Computed values

compound; symmetry; case; theory; remark; result
Ni2Si; Pnma; Ge migration by the interstitial mechanism, axes b < a < c; r2SCAN; -; "QTAIM (Bader) net atomic charge of Ge at the saddle point -0.15 e; local magnetic moment on Ge in the transition state 0 μB; transition-state relaxation volume 24.4 Å^3; minimum Ge-Ni distance at the transition state 2.17 Å; minimum Ge-Si distance at the transition state 2.25 Å"
AlTi₂C; P6₃/mmc; Ge diffusion via vacancies, on Al's site, paired with a vacancy of Al; r2SCAN; -; "germanium Bader net charge in the minimum-energy state -1.44 e; m_Ge, lowest-energy state 0 μB; ΔV_rel (ground state) -2.9 Å^3; shortest Ge-Ti distance in the lowest-energy state 2.81 Å; shortest Ge-Al distance in the lowest-energy state 3.07 Å"
Si0.5Ge0.5(100)-(2×1), with one H on each dimer atom; -; "surface Ge atom (bonded to H, Si and Ge, and to C of the adsorbate; 0.1 Å above the adsorbate-free surface's top heavy atom) beside intact adsorbed CH2, coverage 0.82 per nm²"; r²SCAN on r²SCAN+rVV10 geometries; "one random arrangement of the alloy; partly dissociated, with a bond stretched by over 18%; at best metastable, as a reacted form is lower; a bond of the surface opens"; "initial-state Bader charge of Ge (no core hole) 0.57 e; Bader charge of Ge with the core hole (hole charge included) 0.22 e"
interstitial Ge in amorphous Zr₄₁Si₁₁N₄₈; -; relaxed from the largest voids, mean over sites; r2SCAN; a learned potential made the glass; "q_Bader(Ge) at the lowest-barrier saddle point -0.86 e; volume assigned to germanium by Bader partitioning at the transition state of the lowest-activation-energy hop 25.4 Å^3; on-site magnetic moment of germanium at the saddle point of the lowest-activation-energy hop 0 μB; distance between Ge and the closest neighboring atom at the saddle point of the lowest-barrier jump 2.39 Å"
Ge(100)-(2×1) with the dangling bond of every dimer atom saturated by one H; -; "surface Ge atom (bonded to 3 O of the adsorbate; 2.4 Å above the adsorbate-free surface's top heavy atom) beside reacted RuO4 (split into GeHO3Ru (with GeH from the slab, on Ge) and O (on Ge)), coverage 0.78 per nm²"; r²SCAN on r²SCAN+rVV10 geometries; other products may be lower; "initial-state Bader charge of Ge (no core hole) 1.27 e; Bader charge of Ge with the core hole (hole charge included) 1.70 e"
Ti₂CN; I4₁/amd; Ge hopping between interstitial positions, an ordered alloy; r2SCAN; -; "germanium Bader net charge in the minimum-energy state -0.51 e; m_Ge, lowest-energy state 0 μB; ΔV_rel (ground state) 21.9 Å^3; shortest Ge-C distance in the lowest-energy state 1.85 Å; shortest Ge-Ti distance in the lowest-energy state 2.33 Å"